Simulation summary

Calculations on MgHf<sub>2</sub>Zr<sub>6</sub> in P-6m2 with DFT (r2SCAN) yield a Hf quadrupolar coupling magnitude of 995 MHz and a highest nuclear quadrupole resonance frequency of hafnium of 213 MHz.

Calculations on BaSr2Te3 in P-3m1 with r²SCAN+rVV10 yield a Sr quadrupolar coupling magnitude of 2.61 MHz and a highest nuclear quadrupole resonance frequency of strontium of 0.435 MHz.

With DFT (r2SCAN), we obtain for TaNbW in C2/m a Nb quadrupolar coupling magnitude of 10.7 MHz, a highest nuclear quadrupole resonance frequency of niobium of 1.77 MHz, a V<sub>zz</sub> at the W nucleus of 0.99 ×10²¹ V/m² and an electric field gradient asymmetry η at the tungsten nucleus of 0.34.

Calculations on SrGeTeO<sub>6</sub> in P312 with DFT (r2SCAN) yield an O quadrupolar coupling magnitude of 6.23 MHz and a highest nuclear quadrupole resonance frequency of oxygen of 1.69 MHz.

Calculations on NaBi<sub>3</sub>O<sub>4</sub>Br<sub>2</sub> in Amm2 with DFT (r2SCAN) yield an O quadrupolar coupling magnitude of 4.24 MHz and a highest nuclear quadrupole resonance frequency of oxygen of 1.26 MHz.

Calculations on Cs<sub>3</sub>KNa<sub>2</sub>I<sub>6</sub> in C2/m with r²SCAN+rVV10 yield a Na quadrupolar coupling magnitude of 0.469 MHz and a highest nuclear quadrupole resonance frequency of sodium of 0.243 MHz.

With DFT (r2SCAN), we obtain for TiNbCr in Imma a Nb quadrupolar coupling magnitude of 41.9 MHz, a highest nuclear quadrupole resonance frequency of niobium of 6.70 MHz, a V<sub>zz</sub> at the Cr nucleus of -1.73 ×10²¹ V/m², an electric field gradient asymmetry η at the chromium nucleus of 0.35, a Cr quadrupolar coupling magnitude of 6.27 MHz and a highest nuclear quadrupole resonance frequency of chromium of 3.20 MHz.

Calculations on VMo2O6 in P42/mnm with r²SCAN+U yield a Mo quadrupolar coupling magnitude of 5.95 MHz and a highest nuclear quadrupole resonance frequency of molybdenum of 1.61 MHz.